First-principles data

Within optB88-vdW//r2SCAN+rVV10, the reaction CoCp2 → C10H9Co* + H* (by C-H scission; CoCp2 = bis(cyclopentadienyl)cobalt) at a full inhibitor layer of bis(dimethylamino)dimethylsilane (bound by SiMe2(NMe2)2 → SiC6H17N2* + ½ H2; 1.9 per nm²) on bare Ru(0001) (1.57 nm² cell) (remark: not checked against measurements; the inhibitors move aside, over an unknown barrier) is found to have a transition-state energy (relative to the separated reactants) of 0.42 eV, an activation barrier (from the adsorbed state) of 1.27 eV, a shift of the transition-state energy by the inhibitor (inhibited less uninhibited surface, each at its best site) of 1.71 eV and a reaction energy (from the separated reactants to the adsorbed products) of -0.49 eV.
The reaction Ru(tmm)(CO)3 → Ru(tmm)(CO)2* + CO (Ru(tmm)(CO)3 = tricarbonyl(trimethylenemethane)ruthenium) at a full inhibitor layer of 3-hexyne (bound by hexyne + H* → C6H11*; 2.7 per nm²) on amorphous WO3 with 4.1 OH/nm² (model of the native oxide on W) (1.46 nm² cell) was studied in HSE06-D3(BJ)//r2SCAN+rVV10 (remark: not checked against measurements; from a constrained structure, not a true saddle; one patch of a glass that a learned potential made), where its transition-state energy (relative to the separated reactants) equals 1.83 eV, its activation barrier (from the adsorbed state) equals 2.53 eV and its shift of the transition-state energy by the inhibitor (inhibited less uninhibited surface, each at its best site) equals 0.78 eV.
Within rev-vdW-DF2//r2SCAN+rVV10, the reaction RuCpEt(CO)2 → Ru(C5H5)Et(CO)* + CO* (RuCpEt(CO)2 = dicarbonyl(cyclopentadienyl)(ethyl)ruthenium) at a full inhibitor layer of acetic acid (bound by AcOH → C2H3O2* + ½ H2; 5.6 per nm²) on bare TiN(100) (1.78 nm² cell) (remark: not checked against measurements; an unconfirmed saddle) is found to have a transition-state energy (relative to the separated reactants) of 2.02 eV, an activation barrier (from the adsorbed state) of 2.38 eV and a shift of the transition-state energy by the inhibitor (inhibited less uninhibited surface, each at its best site) of 2.21 eV.
Within optB88-vdW//r2SCAN+rVV10, the reaction Ru(acac)3 → Ru(acac)2* + acac* (Ru(acac)3 = tris(acetylacetonato)ruthenium) on bare cubic TaN(100), distorted (1.54 nm² cell) (remark: r2SCAN+rVV10 missed its lab check on barriers; a structure isn't fully relaxed; from a constrained structure, not a true saddle; its electronic state is in doubt; the ideal slab's distortion is peculiar to this cell) is found to have a transition-state energy (relative to the separated reactants) of -5.85 eV.
The reaction Ru(chd)(CO)3 → C9H7O3Ru* + H* (by C-H scission; Ru(chd)(CO)3 = tricarbonyl(1,3-cyclohexadiene)ruthenium) on disordered RuO2 on Ru(0001) with an OH density of 3.8 nm⁻² (ruthenium native-oxide model) (1.57 nm² cell) was studied in optB88-vdW//r2SCAN+rVV10 (remark: r2SCAN+rVV10 missed its lab check on barriers; its electronic state is in doubt; one patch of a glass that a learned potential made), where its transition-state energy (relative to the separated reactants) equals 0.04 eV.
Within optB88-vdW//r2SCAN+rVV10, the reaction Ru(tmm)(CO)3 → Ru(tmm)(CO)2* + CO* (Ru(tmm)(CO)3 = tricarbonyl(trimethylenemethane)ruthenium) on clean Cu(111) surface (0.88 nm² cell) (remark: r2SCAN+rVV10 missed its lab check on barriers; an approximate top, which may be no true saddle) is found to have a transition-state energy (relative to the separated reactants) of -0.04 eV.
The reaction Ru(EtCp)2 → C14H17Ru* + H* (by C-H scission; Ru(EtCp)2 = bis(ethylcyclopentadienyl)ruthenium) at a full inhibitor layer of butanethiol (bound by BuSH → C4H9S* + ½ H2; 6.1 per nm²) on clean W(110) surface (1.48 nm² cell) was studied in optB88-vdW//r2SCAN+rVV10 (remark: not checked against measurements; from a constrained structure, not a true saddle), where its transition-state energy (relative to the separated reactants) equals 5.61 eV, its activation barrier (from the adsorbed state) equals 6.22 eV and its shift of the transition-state energy by the inhibitor (inhibited less uninhibited surface, each at its best site) equals 8.73 eV.
The reaction [CH3S]* + HfCl4 → Cl* + [CH3S]HfCl3 at a full inhibitor layer of methanethiol (bound by MeSH + OH* → CH3S* + H2O; 3.3 per nm²), less one molecule per cell, on a-HfO2 with a surface OH coverage of 6.7 per nm² (1.19 nm² cell) was studied in ωB97M-V//r2SCAN+rVV10 (remark: not checked against measurements; from a constrained structure, not a true saddle; one patch of a glass that a learned potential made; the true top may be higher), where its transition-state energy (relative to the separated reactants) equals -1.02 eV.